First-principles data

We ran rev-vdW-DF2 on WNbS4 (P-6m2) (at 1.5 GPa) and found that its density of states within about 0.2 eV of the Fermi level is 0.429 states/eV per atom.